DFT results

amorphous InGaZnO4 with a surface OH density of 6.9 nm⁻², surface Zn atom (bonded to 3 O, and to Cl of the adsorbate; 0.6 Å below the adsorbate-free surface's top heavy atom) beside intact adsorbed ZnCl2, adsorbed at an areal density of 0.86/nm² | r2SCAN ΔSCF on r2SCAN+rVV10 geometries (remark: its lab check passed, but had no case like this; one small patch, and a learned potential made the glass; the surface is metastable, as it has a lower form; its calibration, in a metal, may not carry over; a bond of the surface opens) | Zn 2p3/2 core ionization energy (relative to the vacuum level of the surface with no adsorbate, calibrated using one experimental peak): 1026.53 eV
α-cristobalite SiO2(101) with 4.9 single silanols per nm², N atom (in C6H20HfN3O3Sn; bonded to 2 C, Sn and Hf) of the adsorbed product of the step Hf-O-H* + Sn(NMe2)4 → Hf-O-Sn(NMe2)3* + HNMe2 (earlier: HfCl4 binds at O-H and loses Cl as HCl, then H2O replaces the grafted group's Cl with OH, releasing HCl (three times)), coverage 0.61 per nm² | HSE06 ΔSCF on r2SCAN+rVV10 geometries (remark: not checked against measurements; the product may have lower forms) | N 1s binding energy shift with respect to N bound to 2 C and one Sn in gas-phase TDMASn: 1.26 eV
decomposition of surface-bound CH3NC(CH2)NCH2 to surface-bound CH3NC(CH2)NCH and hydrogen adatom on Ru(10-11) | rev-vdW-DF2 | C-H separation at the saddle point for the dissociating bond: 1.66 Å | ν_imag of the transition state (magnitude, slab frozen): 814 cm⁻¹ | q_ads(TS), net Bader charge: -1.02 e | E_ZPE(TS) − E_ZPE(IS): -0.16 eV
monoclinic hafnia, point defect Mo_i, charge -1, spin 1/2, about C1 symmetry, nucleus: Hf with 7 O at 2.12 to 2.27 Å and 1 Mo at 2.53 Å, 2.53 Å from the atom with the most spin | DD-PBE0 on HSE06 geometries (remark: hardly checked against measurements for such a metal; the isotropic part lacks core polarization) | ¹⁷⁷Hf isotropic hyperfine parameter a_iso: 8.18 MHz | axial hyperfine constant b of hafnium-177 with A∥ = a + 2b: -0.64 MHz
reaction Mo((CH3)3CN)2(N(CH3)2)2(g) + 6 N2H4(g) → Mo(s) + 12 HCN(g) + 21 H2(g) + 2 N2(g) | optB88-vdW//rev-vdW-DF2 (remark: this method missed its lab check, putting depositions too far uphill) | E_elec(products) − E_elec(reactants): 18.83 eV | thermodynamic driving force as ΔG of reaction at 200 °C, each gas at 1 bar: -4.75 eV | thermodynamic driving force as ΔG of reaction at 300 °C, each gas at 1 bar: -8.53 eV | thermodynamic driving force as ΔG of reaction at 400 °C, each gas at 1 bar: -12.37 eV